Simulation summary

formula; symmetry; functional; result
Rb3OsO5; Cmcm, orthorhombic; r²SCAN; maximum spin moment within an atomic sphere 0.34 μB
La5AgPb3; P6_3/mcm, hexagonal; r²SCAN; Fermi-level DOS including spin-orbit effects 0.53 per eV per atom
C4H7NO5; P2_12_12_1, orthorhombic; r2SCAN+rVV10; "m*_DOS (electrons) 5.9 m0; effective density of states in the conduction band at 300 K 3.6e+20 cm⁻³; CB1–CB2 separation 0.00 eV; effective mass of a hole (m*_h) 12 m0; effective hole mass for density of states calculations 10 m0; effective density of states for holes at T = 300 K 8.4e+20 cm⁻³"
Sr2Ag2Ge; C2/c, monoclinic; r²SCAN; "real part ε_1 of the complex permittivity for 633 nm light -3.6; Im(ε) at 633 nm 18"
Ta2CrPt9; P4/mmm, tetragonal; r²SCAN; "maximum ρλ over the transport axes 50.3 ×10⁻¹⁶ Ω m²; transport spin polarisation 32 %"
Ba2InSn3; Cm, monoclinic; r²SCAN; "average Bader charge of Ba 1.23 e; average Bader charge of In -0.43 e; average Bader charge of Sn -0.68 e"
Sr2MgPd3Sb4; P-4m2; r²SCAN; "Sr 4d projected DOS at the Fermi level (states/eV per Sr atom) 0.20; Pd 4d projected DOS at the Fermi level (states/eV per Pd atom) 0.32; Sb 5s projected DOS at the Fermi level (states/eV per Sb atom) 0.038; Sb 5p projected DOS at the Fermi level (states/eV per Sb atom) 0.45"
LaRu2Ga2; I4/mmm, tetragonal; r²SCAN; "CIELAB lightness 82; CIELAB a* (+ red, − green) 0.00; colour coordinate b* 2; CIELAB chroma C* 2"
CaYAg2; P4/mmm, tetragonal; r²SCAN; "R(450 nm) 42 %; R(550 nm) 43 %; R(633 nm) 50 %; R(650 nm) 58 %"
Ni2CuSb; I4/mmm, tetragonal; r²SCAN; "ε″ (interband, 0.5 eV) 5.9; ε″ (interband, 0.75 eV) 2.3; ε″ (interband, 1 eV) 2.3; ε″ (interband, 1.25 eV) 5.9; ε″ (interband, 1.5 eV) 7.5; ε″ (interband, 2 eV) 5.7"
Sr3LaMn2W2O12; P2_1, monoclinic; r2SCAN+U; "maximum spin moment within an atomic sphere 4.16 μB; mean spin-splitting energy over the uppermost 1 eV of the occupied bands 0.020 eV; avg. spin splitting (CBM to CBM + 1 eV) 0.010 eV; min E(other magnetic orders) − min E(altermagnetic orders) 0.5 meV per magnetic atom"
SrTiRuO6; P2, monoclinic; r²SCAN; DOS at E_F 0.21 per eV per atom
SrCu2Au3; P6/mmm; r²SCAN; Fermi-level DOS including spin-orbit effects 0.44 per eV per atom
C6H12F6N2OSi; P2_1, monoclinic; r2SCAN+rVV10; "principal component of the electric field gradient at the silicon site -0.91 ×10²¹ V/m²; EFG asymmetry (Si) 0.27; principal component of the electric field gradient at the oxygen site -13.9 ×10²¹ V/m²; EFG asymmetry (O) 0.79; size of the O NMR quadrupolar coupling C_Q 8.60 MHz; highest O NQR frequency 2.35 MHz"
Cs2CdBr4; P2_1/c, monoclinic; r2SCAN+rVV10; "m*_DOS (electrons) 0.44 m0; effective density of states in the conduction band at 300 K 7.3e+18 cm⁻³; CB1–CB2 separation 0.50 eV; effective mass of a hole (m*_h) 2.6 m0; effective hole mass for density of states calculations 4.5 m0; effective density of states for holes at T = 300 K 2.4e+20 cm⁻³"
PdAuSb; I4mm; r²SCAN; "unscreened Drude ħω_p 6.74 eV; smallest principal value of unscreened ħω_p 5.98 eV; energy of the lowest-lying plasmon 15.32 eV; negative of the ratio of the real to the imaginary part of the permittivity at 633 nm 0.13; solar absorptance α_s (opaque) 34 %; luminous transmittance of a 10 nm thick film 21 %"
ZrTiCu2Si4; P4mm; r²SCAN; "elastic shear modulus 94.0 GPa; Young's modulus E 230 GPa; Poisson's ratio (μ) 0.22; density ρ 5.41 g/cm3; K 138 GPa; elastic anisotropy (universal index) 0.45"
Ag4Zn5Ga2; C2/m, monoclinic; r²SCAN; "n(Ga 4p) per atom summed over filled states 2.8; mean energy of the filled gallium 4p states measured from the Fermi level -4.04 eV"
YMg2Ag2; I4/mmm, tetragonal; r²SCAN; "n(Y 4d) per atom summed over filled states 2.1; mean energy of the filled yttrium 4d states measured from the Fermi level -1.71 eV; n(Ag 4d) per atom summed over filled states 9.8; mean energy of the filled silver 4d states measured from the Fermi level -5.32 eV"
ZnIr2S4; Fd-3m; HSE; "theoretical lowest direct bandgap 2.13 eV; theoretical band-gap energy (incl. SOC) 2.13 eV; theoretical minimum direct band gap with spin-orbit coupling 2.13 eV"
NiCu2Au2; C2/m, monoclinic; r²SCAN; elastic tensor component C46 -9.9 GPa
Pd7ZnAs2; I4/mmm, tetragonal; r²SCAN; "Pd 4d projected DOS at the Fermi level (states/eV per Pd atom) 0.25; Zn 3d projected DOS at the Fermi level (states/eV per Zn atom) 0.011; As 4s projected DOS at the Fermi level (states/eV per As atom) 0.054; As 4p projected DOS at the Fermi level (states/eV per As atom) 0.48"
Sc5Mg2Pd2Ag; P4/mbm, tetragonal; r²SCAN; "minimum scandium–palladium bond distance d_min 2.66 angstrom; minimum scandium–silver bond distance d_min 2.92 angstrom; minimum magnesium–palladium bond distance d_min 3.09 angstrom"
MgIn5Sn2; Pbam, orthorhombic; r²SCAN; "minimum magnesium–tin bond distance d_min 3.20 angstrom; smallest indium–indium separation d_min 3.22 angstrom"